DFT results

With r2SCAN+rVV10 on rev-vdW-DF2 geometries, we obtain for an ordered monolayer of the carboxylic acid C12H24O3 (R-COOH → RCOO* + ½ H2, R = 11-hydroxyundecyl) on bare NiAl(110) surface (packing density 3.46 molecules/nm², 2 per supercell) (remark: not checked against measurements) a SAM formation energy per molecule vs the unfunctionalized surface and gas-phase precursor (negative if exothermic) of -2.44 eV and a substrate work function before coating of 4.86 eV.
With rev-vdW-DF2, we obtain for an ordered monolayer of the carboxylic acid C11H5F17O2 (R-COOH → RCOO* + H*, R = 1H,1H,2H,2H-perfluorodecyl, H* on a surface anion) on bare tetragonal SrTiO3(001), SrO-ended (packing density 2.2 molecules/nm², 2 per supercell) (remark: not checked against measurements) a SAM formation energy per molecule vs the unfunctionalized surface and gas-phase precursor (negative if exothermic) of -2.95 eV and a SAM formation energy per area vs the unfunctionalized surface and gas-phase precursor (favorable when negative) of -6.5 eV/nm².
Calculations on an ordered monolayer of the carboxylic acid C7H5F9O2 (R-COOH → RCOO* + ½ H2, R = 1H,1H,2H,2H-perfluorohexyl) on bare Mo(110) surface (packing density 2.38 molecules/nm², 1 per supercell) with optB88-vdW on rev-vdW-DF2 geometries (remark: not checked against measurements; a carboxylate has bent over, and binds through its carbon too) yield a SAM formation energy per molecule vs the unfunctionalized surface and gas-phase precursor (negative if exothermic) of -3.05 eV.
With rev-vdW-DF2, we obtain for an ordered monolayer of the thiol C7H8S (R-SH → RS* + H*, R = benzyl, H* on a surface anion) on clean rutile SnO2 (110) surface (packing density 4.66 molecules/nm², 2 per supercell) (remark: not checked against measurements; sensitive to the slab's thickness) a SAM formation energy per molecule vs the unfunctionalized surface and gas-phase precursor (negative if exothermic) of -1.64 eV and a SAM formation energy per area vs the unfunctionalized surface and gas-phase precursor (favorable when negative) of -7.6 eV/nm².
With optB88-vdW on rev-vdW-DF2 geometries, we obtain for an ordered monolayer of the carboxylic acid C13H10O2 (R-COOH → RCOO* + ½ H2, R = biphenyl-4-yl) on bare Rh(111) surface (packing density 4.6 molecules/nm², 2 per supercell) (remark: not checked against measurements) a SAM formation energy per molecule vs the unfunctionalized surface and gas-phase precursor (negative if exothermic) of -1.87 eV.
With rev-vdW-DF2, we obtain for an ordered monolayer of the carboxylic acid C7H5F9O2 (R-COOH → RCOO* + ½ H2, R = 1H,1H,2H,2H-perfluorohexyl) on bare Cu(100) surface (packing density 2.63 molecules/nm², 1 per supercell) (remark: not checked against measurements) a SAM formation energy per molecule vs the unfunctionalized surface and gas-phase precursor (negative if exothermic) of -1.29 eV, a SAM formation energy per area vs the unfunctionalized surface and gas-phase precursor (favorable when negative) of -3.4 eV/nm² and a substrate work function before coating of 4.81 eV.
With r2SCAN+rVV10 on rev-vdW-DF2 geometries, we obtain for an ordered monolayer of the sulfonic acid C8H18O3S (R-SO3H → RSO3* + ½ H2, R = octyl) on bare Ni(111) surface (packing density 3.21 molecules/nm², 1 per supercell) (remark: not checked against measurements) a SAM formation energy per molecule vs the unfunctionalized surface and gas-phase precursor (negative if exothermic) of -2.07 eV and a substrate work function before coating of 5.01 eV.
Calculations on an ordered monolayer of the carboxylic acid C12H24O2 (R-COOH → RCOO* + H*, R = undecyl, H* on a surface anion) on bare GaN(10-10) (3.04 molecules per nm², 1 per cell) with r2SCAN+rVV10 on rev-vdW-DF2 geometries (remark: not checked against measurements) yield a SAM formation energy per molecule vs the unfunctionalized surface and gas-phase precursor (negative if exothermic) of -4.48 eV.
With r2SCAN+rVV10 on rev-vdW-DF2 geometries, we obtain for an ordered monolayer of the carboxylic acid C3H6O2 (R-COOH → RCOO* + ½ H2, R = ethyl) on bare Ta(110) surface (packing density 5.21 molecules/nm², 2 per supercell) (remark: not checked against measurements; a carboxylate has bent over, and binds through its carbon too) a SAM formation energy per molecule vs the unfunctionalized surface and gas-phase precursor (negative if exothermic) of -3.64 eV.
With r2SCAN+rVV10 on rev-vdW-DF2 geometries, we obtain for an ordered monolayer of the sulfonic acid C4H10O3S (R-SO3H → RSO3* + H*, R = butyl, H* on a surface anion) on unpassivated (10-10) face of wurtzite ZnO (packing density 2.98 molecules/nm², 1 per supercell) (remark: not checked against measurements) a SAM formation energy per molecule vs the unfunctionalized surface and gas-phase precursor (negative if exothermic) of -3.34 eV.
With optB88-vdW on rev-vdW-DF2 geometries, we obtain for an ordered monolayer of the thiol C11H24S (R-SH → RS* + ½ H2, R = undecyl) on bare RuAl(110) (3.19 molecules per nm², 2 per cell) (remark: not checked against measurements; r2SCAN+rVV10's magnetism here may be an artefact) a SAM formation energy per molecule vs the unfunctionalized surface and gas-phase precursor (negative if exothermic) of -3.23 eV.
Calculations on an ordered monolayer of the carboxylic acid C12H22O2 (R-COOH → RCOO* + ½ H2, R = undec-10-enyl) on bare Ru(0001) surface (packing density 5.29 molecules/nm², 1 per supercell) with rev-vdW-DF2 (remark: not checked against measurements) yield a SAM formation energy per molecule vs the unfunctionalized surface and gas-phase precursor (negative if exothermic) of -2.07 eV, a SAM formation energy per area vs the unfunctionalized surface and gas-phase precursor (favorable when negative) of -11.0 eV/nm² and a substrate work function before coating of 5.35 eV.